According to r2SCAN+rVV10, C7H19Cl2CuN3 (No. 2) has a Bader partial charge averaged over N sites of -1.10 e, a Bader partial charge averaged over H sites of 0.12 e, a Bader partial charge averaged over Cu sites of 1.01 e, a Bader partial charge averaged over C sites of 0.22 e and a Bader partial charge averaged over Cl sites of -0.73 e.